Br₅Cs₂IPbSn in Pmmm by SevenNet-l3i5 (machine-learned potential) (remark: doubtful: the cell and its end members may not have kept one structure) -> ΔH_mix relative to Cs₂PbSnBr₆ (P4/mmm) and Cs₂PbSnI₆ (P4/mmm) 10.24 meV/atom